crystal; symmetry; case; theory; remark; result
W dissolved interstitially in a-SiCN:H with 21% H; -; charge +3 e, most stable site in each amorphous cell, cell-averaged; r²SCAN; "this method missed its lab check; the glass is a bond-switching model; the guest binds to a flaw of the glass in some cells"; distance from W to its nearest neighbor 1.81 Å
SiC; P63mc; W on Si's site at the C core of the Frank partial of vacancy type, 4H polytype, Burgers vector 1/4[0001], line along ⟨11-20⟩, fault plane (0001), lowest core structure found, one defect per 12.3 Å of line; r²SCAN; -; "shortest interatomic distance to W at the core in charge state 0 1.98 Å; net atomic charge of W at the dislocation core from Löwdin population analysis, charge state 0 1.00 e; Hirshfeld moment on the W atom at the dislocation core (q = 0) 1.27 μB; distance of the lowest-energy site from the dislocation core centre, charge state 0 2.3 Å; excess Voronoi volume, in the undecorated dislocation core, of the lowest-energy site for defect charge 0 10.4 %"
hexagonal titanium; P6_3/mmc, no. 194; substitutional W on the Ti site at a prismatic ⟨a⟩ edge dislocation, b = 1/3⟨11-20⟩, line direction [0001], slip plane (1-100), one defect per 9.2 Å of dislocation line; GGA-PBEsol; -; "d_NN(W) at the dislocation core 2.55 Å; q_Löwdin(W) at the dislocation core -0.24 e; core-centre distance of the minimum-energy site 3.9 Å; excess Voronoi volume of the lowest-energy site, evaluated in the undecorated dislocation core -1.6 %"